Calculated properties

- C9H10N2OS (space group P21): r²SCAN+rVV10 formation energy -0.02 eV per atom
- Na2NiSe2 (space group Cmc2_1, no. 36): r2SCAN meta-GGA formation energy -0.88 eV per atom
- Ba2SrHf2O7 (space group I4/mmm, no. 139): r2SCAN meta-GGA elastic constant (C11) 287 GPa, elastic constant (C12) 67.6 GPa, elastic constant (C13) 70.2 GPa, elastic constant (C33) 234 GPa, elastic constant (C44) 55.3 GPa, elastic constant (C66) 76.7 GPa
- Eu5Rh2 (space group C2/c, no. 15): r2SCAN meta-GGA magnetisation 2.04 T, spin polarisation at Fermi level 39 %
- Cs3SrMn2Cl9 (space group P-3m1, no. 164): HSE06 hybrid DFT sizes of the largest moments within atomic spheres (Mn) 4.48 μB
- Li4MnPdO6 (space group C2, no. 5): r²SCAN+U nearest neighbours (Mn–O) 1.91 Å, nearest neighbours (Pd–O) 2.00 Å, nearest neighbours (Li–O) 2.03 Å
- Pb2CdO2Cl2 (space group C2/m, no. 12): r²SCAN+rVV10 shear modulus 15.9 GPa, Young's modulus 41.7 GPa, Poisson ratio 0.31, density 6.99 g/cm³, hydrostatic bulk modulus 32.5 GPa, universal anisotropy index 1.5
- ordered Cs0.75Rb0.25Cl (space group Cmmm, no. 65): r²SCAN+rVV10 electrons per atom (filled shells, Cs 5p) 6.0, band centre from the valence band top (filled shells, Cs 5p) -5.84 eV, electrons per atom (filled shells, Rb 4p) 6.0, band centre from the valence band top (filled shells, Rb 4p) -8.37 eV, electrons per atom (filled shells, Cl 3p) 5.8, band centre from the valence band top (filled shells, Cl 3p) -0.34 eV
- NiRhCu2 (space group C2/m, no. 12): r2SCAN meta-GGA nearest neighbours (Cu–Cu) 2.51 Å, nearest neighbours (Ni–Cu) 2.53 Å, nearest neighbours (Ni–Rh) 2.55 Å
- Mg3MnRh4 (space group Pmmm, no. 47): r2SCAN meta-GGA states at the Fermi level per eV per atom of its element (Mn 3d) 0.43, states at the Fermi level per eV per atom of its element (Rh 4d) 0.63
- La2NiGa2 (space group C2/m, no. 12): r2SCAN meta-GGA width of hyperbolic range 0.00 eV, mean interband ε2 from 800 to 2500 nm 39
- Sr2Pt5Au5 (space group Pmmm, no. 47): r2SCAN meta-GGA absorption of a small sphere in water (400 to 700 nm) 17 μm²/μm³, absorption of a small sphere in water (700 to 1350 nm) 4.4 μm²/μm³